DFT results

PbSe2 (space group Fm-3m) by HSE06 hybrid DFT => electronic density of states near the Fermi level (within about 0.2 eV) 1.117 states/eV per atom, mean magnitude of the group velocity on the Fermi surface 4.550 10⁵ m/s
CaCoF5 (space group Immm) by r2SCAN meta-GGA => net magnetic moment μ 0.0 μB per atom
Ir₂Ni (space group P3̄m1, trigonal), +1.5% biaxial strain in the (11-20) plane, other dimensions held by HSE12s => electronic density of states near the Fermi level (within about 0.2 eV) 0.698 states/eV per atom, mean magnitude of the group velocity on the Fermi surface 6.330 10⁵ m/s, energy difference ΔE with respect to the unstrained lattice 14.31 meV/atom, average in-plane stress (tensile positive) 11.32 GPa
rutile tantalum(IV) oxide (space group P4₂/mnm, tetragonal) by v2-sregTM => electronic density of states near the Fermi level (within about 0.2 eV) 0.377 states/eV per atom